First-principles data

r2SCAN predicts that Ba2PtIrO6 [C2/m] has a sizes of spin moments (with spin-orbit coupling, Ir) of 0.87 μB.